[PW91] Zr3Cl4F2, two-dimensional (2D) nanosheet, +1.5% in-plane uniaxial strain perpendicular to the shortest lattice vector: directionally averaged hole effective mass (harmonic mean) = 0.525 m₀